monoclinic Th<sub>2</sub>SeS<sub>2</sub> in C2/m was studied in r2SCAN meta-GGA, where its formation energy per atom equals -2.01 eV/atom.

LiMgTcSi in P4/nmm was studied in r2SCAN meta-GGA, where its formation energy per atom equals -0.20 eV/atom.

CaPdSb in Pnma was studied in r2SCAN+rVV10, where its formation energy per atom equals -1.01 eV/atom.

aphthitalite (K<sub>3</sub>Na(SO<sub>4</sub>)<sub>2</sub>) was studied in r2SCAN meta-GGA, where its formation energy per atom equals -2.03 eV/atom.

Within r2SCAN+rVV10, rhombohedral Rb<sub>2</sub>Au<sub>3</sub>Bi in R3m is found to have a formation energy per atom of -0.27 eV/atom.

MgAuIn in F-43m was studied in DFT (PBE), where its formation energy per atom equals -0.41 eV/atom.

Within r2SCAN+D4, monoclinic LiSc(CN<sub>2</sub>)<sub>2</sub> in C2/m is found to have a formation energy per atom of -0.88 eV/atom.

Within r2SCAN meta-GGA, cubic ScMg<sub>3</sub>Pt<sub>4</sub> in Im-3m is found to have a formation energy per atom of -0.99 eV/atom.